{"formula": "InLa₃Mg₂", "sg": "C2/m", "case": "Sn replacing In (Sn_In), 1/4 substitution", "xc": "r2SCAN", "substitution energy E_sub [eV]": -0.54}
{"formula": "SrZn2GeSi", "sg": "I4mm", "case": "neutral Sr vacancy, 25-atom cell", "xc": "HSE06", "average DOS within approximately ±0.4 eV of the Fermi level [states/eV per atom]": 0.172}
{"formula": "GaO", "sg": "Immm", "case": "(100) facet, 9.8 Å thin film", "xc": "PBEsol", "EA [eV]": 4.04}
{"formula": "Mg2Cd4SeTe5", "sg": "P3m1", "case": "I substituting for Te (site 1 of 5), 1 in 15", "xc": "MS0", "remark": "doubtful: the moment doesn't fit the electron count, so bands are partly filled on this k-mesh", "total spin magnetic moment of the cell [μB]": 0.555, "largest local magnetic moment (spin contribution) [μB]": 0.033}